{"compound": "lutetium titanium aluminum oxide LuTiAl2O6", "space_group": "P4/mmm, no. 123", "system": "at a pressure of 6 GPa", "method": "DFT-PBEsol", "electronic density of states near the Fermi level (within about 0.2 eV) [states/eV per atom]": 0.289, "degree of spin polarisation around EF [%]": 99.84, "maximum local spin moment [Bohr magnetons]": 0.877}
{"compound": "TaMoSe3Te", "space_group": "P3m1, no. 156", "system": "-0.5% [1-100] uniaxial strain", "method": "rev-vdW-DF2", "electronic density of states near the Fermi level (within about 0.2 eV) [states/eV per atom]": 0.603, "E_strained − E_unstrained [meV/atom]": 0.284, "σ (uniaxial, tension positive) [GPa]": -0.590}
{"compound": "Pb2NI", "space_group": "R-3m, no. 166", "method": "DFT-PBE", "electronic density of states near the Fermi level (within about 0.2 eV) [states/eV per atom]": 0.153, "mean Fermi velocity ⟨vF⟩ [10⁵ m/s]": 4.574}
{"compound": "Mo2GaC MAX phase", "method": "DFT (LDA)", "electronic density of states near the Fermi level (within about 0.2 eV) [states/eV per atom]": 0.583}